First-principles data

## HfSbTe (Immm), temperature: 300, mass of: Te, mass: 19.0
Boltzmann equation in the hybrid HSE06, with Te's mass set to 19 results
mean relative phonon linewidth at 300 K (BTE, HSE06, one element's mass changed): 0.53 %
κ_C/(κ_P + κ_C) at T = 300 K (phonon BTE, HSE06, mass substitution on one element): 0.45 %
relative contribution of four-phonon processes to the scattering of heat-carrying modes at 300 K, from the HSE06 Boltzmann transport equation with the atomic mass of one element modified: 7.2 %
phonon mean free path at 50% cumulative lattice thermal conductivity at 300 K (BTE, HSE06, one element's mass changed): 69.7 nm

## CuNdO₂ (R3̄m)
DD-RSH-CAM results
remark: 4f levels left out
offset of the lowest direct gap above the band gap calculated with DD-RSH-CAM: 0.08 eV